DFT results

Crystal	Symmetry	Case	Functional	Remark	Result
Pd3InSn2	C2/m	Cd substituting for In, 1 in 6	OFR2	doubtful: it includes the strain energy of another functional's geometry	energy of substitution 0.48 eV
monoclinic Co$_{2}$CuFeLa$_{4}$Ge$_{8}$	Cm, no. 8	-	PBEsol	-	mean separation ⟨d⟩ between iron and its 5 closest neighbors 2.358 Å; mean separation ⟨d⟩ between copper and its 5 closest neighbors 2.485 Å
Cu3VS2Te2	Cmm2	neutral Cu-on-S antisite, 32-atom cell, from the pure elements	SevenNet-0 (machine-learned potential)	-	formation energy 3.04 eV
tetragonal Ni$_{14}$FeCr	P4/mmm, no. 123	-	r2SCAN	-	N(E) within ~0.4 eV of E$_{F}$ 1.083 states/eV per atom; near-E$_{F}$ spin polarization -45.79 %; largest single-site spin moment (m$_{max}$) 3.214 μB